Calculations on orthorhombic CaZr2TeO8 (Cmmm, #65) with HSEsol yield a calculated electronic band gap of 4.13 eV. With DFT (PBEsol), we obtain for MgZn4Se5 (R-3m) a min. optical phonon freq. at Γ (imag. as negative) of -65.42 cm^-1. With DFT (PBEsol), we obtain for MoGeSi (Fdd2) a longitudinal sound velocity vl (polycrystalline) of 6.503 km s⁻¹, a polycrystalline transverse sound velocity of 3.596 km s⁻¹ and a ΘD (elastic) of 494.4 K. With DFT (r2SCAN), we obtain for Sr5CaAg4Zn2 (C2/m) a V/N of 28.7 A^3/atom. With HSE03, we obtain for Hf2Sb (Fmmm) a calculated electronic band gap of 0.00 eV. With DFT (LDA), we obtain for trigonal Zr-Ni-Au-Al compound ZrNiAuAl (P-3m1, #164) a ΔHf of -0.66 eV per atom. With HSE12s, we obtain for Cs2RbKF4 (P2/m) (on the lattice of Cs2RbTlF4) a calculated electronic band gap of 7.76 eV. With PET-OMat-S (machine-learned potential), we obtain for orthorhombic Y-Ni-Al compound YNi3Al2 (Cmmm, #65) a V/N of 14.9 A^3/atom. With DFT (r2SCAN), we obtain for monoclinic titanium molybdenum tungsten carbide (Ti4MoWC4) (Pm, #6) ((001) in-plane biaxial strain of +1.5%) (remark: without LO-TO splitting) an ω_max(Γ) of 690 cm^-1. Calculations on L11 CuNi with CHGNet 0.3.0 (machine-learned potential) yield a V/N of 11.2 A^3/atom. With hybrid DFT (HSE06), we obtain for TaAu3 (P4/nmm) a ΔHf of -0.01 eV per atom. With DFT (r2SCAN), we obtain for Hf2ZrMoSe8 (C2/m) (remark: not the ground state) a net magnetization of 0.17 μB per atom. Calculations on orthorhombic Ti4CN3 (Pmmm, #47) with hybrid DFT (HSE06) yield a min. optical phonon freq. at Γ (imag. as negative) of 165.3 cm^-1. Calculations on tetragonal Zr-In-Mg compound Zr2InMg (P4/mmm, #123) (same cell size and shape as Zr2InAl) with WC yield a mean density of states in a window of roughly ±0.2 eV centred on EF of 0.870 states/eV per atom and an average vF of 3.204 10⁵ m/s. Calculations on cubic Mo-Pt-Cu compound Mo6PtCu (Pm-3, #200) with PET-OMAD-S (machine-learned potential) yield a ΔHf of -0.01 eV per atom. With rVV10, we obtain for orthorhombic Cu2SiO3 (Cmc21, #36) (ε_biax = +1.6% in the (100) plane, all other strains zero) a min. optical phonon freq. at Γ (imag. as negative) of 60.76 cm^-1.